Calculated properties

r2SCAN+rVV10 run on η2-CuAl (C2/m) finished: heat of formation = -0.23 eV per atom [experiment: formation enthalpy -39.9 kJ/mol (η2)]
r2SCAN run on ZrOsAs (F-43m) finished: heat of formation = -0.43 eV per atom
r2SCAN+rVV10 run on Sb3S2 (R-3m) finished: heat of formation = -0.09 eV per atom
HSE06 run on HfLi2TeO6 (R3) finished: heat of formation = -2.19 eV per atom
HSE06 run on beta-lithium metagallate finished: heat of formation = -2.11 eV per atom
r2SCAN+rVV10 run on USr4N4 (C2/m) finished: heat of formation = -1.17 eV per atom
r2SCANh run on Mg2Sn2S5O24Se (P1) finished: heat of formation = -1.64 eV per atom
r2SCAN+rVV10 run on SnHgRb2Te4 (I-42m) finished: heat of formation = -0.70 eV per atom
r2SCAN run on Bi2CoTb6 (P-62m) finished: heat of formation = -0.55 eV per atom
HSE06+D3 run on LiNaTe (Pnma) finished: heat of formation = -1.19 eV per atom
r2SCAN+rVV10 run on CuYSrTe3 (Pnma) finished: heat of formation = -1.42 eV per atom
r2SCAN run on Zr5SrRa4O15 (R-3m) finished: heat of formation = -3.52 eV per atom